{"compound": "Ga₄Al₂P₃As₃", "space_group": "No. 115", "system": "gallium-site tin (Sn_Ga) (site 1 of 2), 1 of 16 replaced", "method": "HSE06", "calculated widest gap near the Fermi level [eV]": 1.630, "calculated gap between filled and empty levels [eV]": 0.000}
{"compound": "ferroferric oxide (Fe₃O₄)", "space_group": "No. 38", "system": "iron-site scandium (Sc_Fe) (site 1 of 2), 1 of 18 replaced", "method": "r²SCAN+rVV10", "density of states within about 0.4 eV of the Fermi level [states/eV per atom]": 0.235, "spin polarisation near the Fermi level [%]": -14.29, "net spin moment of the cell [μB]": 5.011, "largest spin moment on one atom [μB]": 3.894}
{"compound": "HgZn₃STe₃", "space_group": "No. 156", "method": "Stillinger-Weber (force field)", "bulk modulus [GPa]": 64}
{"compound": "Si₃GeSn₂", "space_group": "No. 156", "system": "silicon-site aluminum (Al_Si) (site 5 of 6), 1 of 18 replaced", "method": "r²SCAN+rVV10", "substitution energy [eV]": 0.3}